Computed values

## α-AlF3(01-12), five-coordinated site, ligand transfer F* + TiCl4 → Cl* + TiFCl3, which hands Cl to a top Al atom (originally bonded to 5 F), 1.92 nm² surface cell
r²SCAN+rVV10 results
remark: the ligand ends on another atom
Cl-Al distance in the product between the atoms that were meant to bond: 3.98 Å